DFT results

RPBE predicts that Sr5PtBi3 (P63/mcm) (compare: mixture) has a volume calculated with the RPBE functional of 37.30 Å^3/atom, a RPBE formation energy of -0.852 eV atom⁻¹ and a maximum atomic moment m_max at the RPBE level of 0.00 μ_B. r2SCAN+rVV10 predicts that B2AsP (P-4m2) has a theoretical energy band gap of 1.2 eV. DFT (r2SCAN) gives ZrZnGa2 (I4/mmm) a shear modulus G of 63 GPa and a Young's modulus of 158 GPa. DFT (r2SCAN) predicts that L12 Ni3Pd (Pm-3m) has a density ρ of 9.99 g/cm3, a cohesive energy of 4.48 eV atom⁻¹ and a density of states at the Fermi level of 1.24 per eV per atom. the study of doping limits (r2SCAN, against HSE06's band edges) gives BiRuS (Pc) a CBM energy minus n-type Fermi-level pinning energy of 0.05 eV and a p-type pinning energy relative to the VBM of -0.15 eV. DFT (r2SCAN) predicts that a neutral O vacancy in Mn3Nb8O16 (P-1) (O-rich) has an E_form of 5.5 eV. DFT (r2SCAN) gives Sb2TeS2 (R3m) a r2SCAN-calculated ε_inf of 20.53. r2SCAN+rVV10 gives TiO2 (Pm-3m) a theoretical smallest direct gap of 3.24 eV. Measurements on TiO2 (anatase, I41/amd) find a smallest direct gap of 3.5 eV.